First-principles data

Compound; System; Functional; Remark; Log10 of the net rate per site in s⁻¹, ignoring competing reactions (150 °C); Log10 of the net rate per site in s⁻¹, ignoring competing reactions (250 °C); Log10 of the net rate per site in s⁻¹, ignoring competing reactions (350 °C)
amorphous HfO2 with 6.7 OH per 100 Å² of surface; "reaction O-H* + HfCl4 → O-HfCl3* + HCl at a full inhibitor layer of pinacolborane (bound by HBpin + H* → BC6H12O2* + H2; 3.3 per nm²), cell footprint 1.19 nm², gas pressure set to 10 Pa"; transition-state theory on optB88-vdW//r2SCAN+rVV10; "not checked against measurements; from a constrained structure, not a true saddle; includes a rearrangement of the surface; one patch of a glass that a learned potential made; other bonds change too; the separated products may be too high; the true top may be higher; with estimated vibrations"; -19.0; -15.6; -13.3
amorphous SiO2 with 4.1 OH per nm²; "reaction [C4H12NSi]* + Mo(MeCp)(CO)2(NO) → [C4H12NSi]Mo(MeCp)(CO)(NO)* + CO (Mo(MeCp)(CO)2(NO) = dicarbonyl(methylcyclopentadienyl)(nitrosyl)molybdenum) at a full inhibitor layer of bis(dimethylamino)dimethylsilane (bound by SiMe2(NMe2)2 + H* → SiC4H12N* + C2H7N; 2.1 per nm²), less one molecule per cell,, 1.45 nm² cell, gas at 10 Pa"; transition-state theory on rev-vdW-DF2//r2SCAN+rVV10; "not checked against measurements; an unconfirmed saddle; one patch of a glass that a learned potential made; the reference layer relaxed to a lower form; the slab has a lower form; with estimated vibrations"; -21.1; -17.5; -15.0